crystal	case	functional	remark	quadrupole coupling C_Q of ⁶⁷Zn [MHz]	field-gradient asymmetry η
amorphous InGaZnO4 of low density (4.75 g/cm³)	Zn atom (bonded to 4 O; 3.44 Å from the defect) at an O vacancy (charge 0; the missing O was bonded to 3 In; nearest metals In at 1.7 Å, In at 1.9 Å, In at 2.0 Å, Zn at 3.1 Å and Zn at 3.4 Å)	r2SCAN	such values missed their lab check; a learned potential made the glass	-5.3	0.07